Simulation summary

Compound	Theory	Remark	Result
a-Ge₃Se₃S₄	r2SCAN with HSE06's shift	a learned potential made the glass; this method failed a lab check: Tauc gap, between like materials	theoretical optical band gap E_g from the Tauc plot 2.123 eV
a-Si–B–Mg–O (20.5 at.% Si, 12.5 at.% B, 3.7 at.% Mg and 63.4 at.% O)	r2SCAN with HSE06's shift	a learned potential made the glass	theoretical optical band gap E_g from the Tauc plot 7.552 eV; n at 633 nm 1.474
a-Ta–La–Hf–Bi–O (20.3 at.% Ta, 5.3 at.% La, 3.1 at.% Hf, 2.5 at.% Bi and 68.8 at.% O)	r2SCAN with HSE06's shift	a learned potential made the glass	theoretical optical band gap E_g from the Tauc plot 4.650 eV; n at 633 nm 2.111
a-Hf–Si–O–N (29.7 at.% Hf, 7 at.% Si, 43 at.% O and 20.3 at.% N)	r2SCAN with HSE06's shift	a learned potential made the glass	theoretical optical band gap E_g from the Tauc plot 3.854 eV; n at 633 nm 2.220
a-Al–La–Ba–O (20.3 at.% Al, 14.1 at.% La, 7 at.% Ba and 58.6 at.% O)	r2SCAN with HSE06's shift	a learned potential made the glass	theoretical optical band gap E_g from the Tauc plot 5.495 eV; n at 633 nm 1.839
a-Zr–Hf–Al–O–N (20.8 at.% Zr, 12.5 at.% Hf, 4.5 at.% Al, 39.8 at.% O and 22.4 at.% N)	r2SCAN with HSE06's shift	a learned potential made the glass	theoretical optical band gap E_g from the Tauc plot 3.442 eV; n at 633 nm 2.391
amorphous Hf51Al33Ta16 oxide	r2SCAN with HSE06's shift	a learned potential made the glass	theoretical optical band gap E_g from the Tauc plot 5.088 eV; n at 633 nm 1.981
a-GeS (atomic ratio Ge:S = 49:51)	r2SCAN with HSE06's shift	a learned potential made the glass; this method failed a lab check: Tauc gap, between like materials	theoretical optical band gap E_g from the Tauc plot 0.955 eV